gas-phase silylation Pt(MeCp)(CH3)3 + SiH2Cl2 → Pt(SiHCl2)(MeCp)(CH3)2 + CH4; r2SCAN-D4//ωB97X-D3(BJ) (remark: not checked against measurements); enthalpy of reaction at 298 K -151.4 kJ mol⁻¹
substitutional nitrogen impurity (N_O) in amorphous In-Ga-Zn-O of composition In:Ga:Zn = 2:1:3, O site, original bond lengths 1.89 Å (Zn), 2.05 Å (In), 2.12 Å (In); HISS (remark: a learned potential made the glass; not checked against measurements, and a related check on crystals missed; one site in one model); ΔE for filling V_O with ½N2 (q = 0 → -1, EF = E_CBM, negative if favorable) 0.86 eV; ΔE for filling V_O with ½N2 (q = +2 → -1, EF = E_CBM, negative if favorable) 0.64 eV
gas-phase dissociative electron attachment e⁻ + Ti(OMe)4 → Ti(OMe)3 + OCH3⁻; PBE0-D3(BJ)//ωB97X-D3(BJ) (remark: not checked against measurements); thermodynamic threshold (T = 0 K) 2.43 eV
amorphous SiO2 surface bearing 4.1 OH groups per nm², reaction Ru(tmm)(CO)3 → Ru(tmm)(CO)2* + CO (Ru(tmm)(CO)3 = tricarbonyl(trimethylenemethane)ruthenium) at a full inhibitor layer of butylphosphonic acid (bound by BuPO3H2 + OH* → PC4H10O3* + H2O; 3.4 per nm²), in-plane cell area 1.45 nm², pressure of the gas 10 Pa; transition-state theory on HSE06-D3(BJ)//r2SCAN+rVV10 (remark: not checked against measurements; from a constrained structure, not a true saddle; one patch of a glass that a learned potential made; the slab has a lower form; with estimated vibrations); log10 k_fwd (k_fwd in s⁻¹, adsorbed reactant) at 250 °C -23.9